- intermetallic Ca5Au4Zn [P4/mmm, No. 123]: r²SCAN mean atomic volume 23.6 Å3/atom